DFT results

crystal & symmetry & theory & result \\
\hline
KNa2PO4 & Pmn21 & r2SCAN & εs 6 \\
Ca2Y3Bi4Hf3O8 & Amm2 & PBEsol & E_f -2.5 eV/atom \\
strontium zirconium oxide (Sr2ZrO4) & Pbca & r2SCAN & net magnetization 0.0 μB per atom \\
Ba-Au compound BaAu2 & P6/mmm & r2SCAN & E_f -0.8 eV/atom \\